Computed values

| Compound | Symmetry | Case | experimental value | Theory | Calculated widest gap near the Fermi level [eV] | Calculated gap between filled and empty levels [eV] |
|---|---|---|---|---|---|---|
| ilmenite-type ZnTiO3 | R-3 | - | band gap 3.06 eV | DD-r2SCANH | 5.041 | 5.041 |
| ordered CdS0.25Te0.75 | #31 | Zn replacing Cd (ZnCd) (site 3 of 3), 1 in 16 | - | LC-ωPBE | 6.297 | 6.297 |